Simulation summary

[DFT (PBEsol)] Ga4V2Zn in I4/mmm: volume = 15 Å3/atom
[hybrid DFT (HSE06)] SnGe7C2 in I-4m2, +1% biaxial strain in the (100) plane (remark: doubtful: the cells may differ in a second way, such as a distortion that only some of them made, so their differences needn't come from the stated change): E_strained − E_unstrained = 0.691 meV per atom, mean in-plane stress σ∥ (positive = tensile) = 1.209 GPa
[DFT (PBEsol)] strontium dialuminate (SrAl4O7) in C2/c, -1% biaxial strain in the (001) plane: theoretical bandgap energy = 3.9 eV; vs measured: SrAl4O7 (C2/c): optical gap = 5.11 eV (powder, doped with 15% Dy3+, combustion synthesis, UV absorption)
[DFT (r2SCAN)] ordered In0.5Al1.5O3 in R-3: volume = 10 Å3/atom
[DFT (PBEsol)] NbZr2TiN2 in Amm2: average DOS within approximately ±0.2 eV of the Fermi level = 0.462 states/eV per atom, isotropically averaged Drude plasma energy = 3.671 eV, direction-averaged resistivity scaling figure of merit (ρ0λ) = 15.24 10⁻¹⁶ Ω m²
[PBEsol on HSE06 bands+SOC] InPtHfLi in F-43m: mean mobility of electrons over crystal directions at 300 K = 36.18 cm² V⁻¹ s⁻¹, direction-averaged hole drift mobility at 300 K = 86.94 cm² V⁻¹ s⁻¹
[DFT (PBEsol)] ZnRh4Ge2 in P4/mmm: E_form = -0.5 eV/atom
[GFN1-xTB (tight binding)] Al2In3P3As2 in R3m, at 6 GPa (remark: without LO-TO splitting): maximum zone-center phonon frequency (no LO-TO splitting) = 450 1/cm
[hybrid DFT (HSE06)] PtRhSi in F-43m: E_form = -1.0 eV/atom
[DFT (r2SCAN)] AlRb2H5 in P4/mmm, on the lattice of Cs2AlH5: low-frequency dielectric constant = 28
[DFT (r2SCAN)] ordered CdSe0.8Te0.2 in I4/m: volume = 24 Å3/atom
[hybrid DFT (HSE06)] PtHfBa2O6 in Fm-3m: theoretical bandgap energy = 3.3 eV